- amorphous InGaZnO4, O atom (bonded to 2 Ga and 1 Zn at 1.83 to 2.15 Å), defect-free, quenched sample 2: LAK on r2SCAN geometries (remark: such values missed their lab check; a learned potential made the glass; the sign means little, as η is near 1) quadrupole coupling C_Q of ¹⁷O 3.94 MHz